DFT results

According to r2SCAN+DMFT at 600 K with a fixed double counting, paramagnetic, ReMn (space group No. 26) (double counting: fixed, bands: r2scan, kelvin: 600) has a paramagnet's gap by DMFT of 0.0 eV, a paramagnet's largest lasting local moment along one axis by DMFT of 1.93 μB and a largest instantaneous local moment along one axis by DMFT of 2.66 μB.

At the PBEsol+DMFT at 600 K with a fixed double counting, paramagnetic level, ThFe₂GeC (space group No. 194) shows a paramagnet's gap by DMFT of 0.0 eV, a mass enhancement by DMFT of 1.70, an electronic heat capacity coefficient γ by DMFT, per formula unit of 18.2 mJ/(mol K²), a largest instantaneous local moment along one axis by DMFT of 1.96 μB and a paramagnet's largest lasting local moment along one axis by DMFT of 0.70 μB.

According to PBEsol+DMFT at 600 K with a fixed double counting, paramagnetic, Nb₇Sb₈Te₆ (space group No. 229) (double counting: fixed, bands: pbesol, kelvin: 600) has a paramagnet's gap by DMFT of 0.0 eV, a mass enhancement by DMFT of 1.10, an electronic heat capacity coefficient γ by DMFT, per formula unit of 19.9 mJ/(mol K²), a paramagnet's largest lasting local moment along one axis by DMFT of 0.24 μB and a largest instantaneous local moment along one axis by DMFT of 1.77 μB.

At the PBEsol+DMFT at 300 K, paramagnetic level, BeNiScO4 (space group Pnma) (double counting: following, bands: pbesol, kelvin: 300) shows a paramagnet's gap by DMFT of 0.0 eV, a paramagnet's largest lasting local moment along one axis by DMFT of 0.98 μB and a largest instantaneous local moment along one axis by DMFT of 1.35 μB.